Computed values

Al4PAs3 (space group Pmm2), +1% biaxial strain in the (001) plane
functional: GGA-PBE
E_strain: 1.552 meV per atom
⟨σ_∥⟩ (tension positive): 1.078 GPa

MoReS4 (space group P-6m2)
functional: rVV10
lattice parameter a: 3.239 angstrom
c: 12.20 angstrom
mass density: 6.146 g/cm³
mean nearest-neighbor separation: 2.431 angstrom